First-principles data

Compound & Space group & Functional & Remark & Energy of mixing from CuCl and AgCl in the F-43m structure [meV/atom] \\
\hline
CuAgCl$_2$ & P$\bar{4}$m2 & DFT (PBE) & doubtful: the cell and its end members may not have kept one structure & 5.237 \\